PPdSr [P63/mmc, no. 194] by r2SCAN -> volume 22.0 Å³ per atom
monocalcium silicate [Cmcm, no. 63] by HSE06 -> calculated Eg 5.48 eV